Calculated properties

According to MACE-MPA-0+D3(BJ) (machine-learned potential), monoclinic Mo3WSe4S4 [Cm, no. 8] has a volume of 19 Å³/atom.